First-principles data

compound & symmetry & method & E$_{f}$ [eV/atom] \\
\hline
BaMnAs2 & P21/m & r2SCAN meta-GGA & -0.96 \\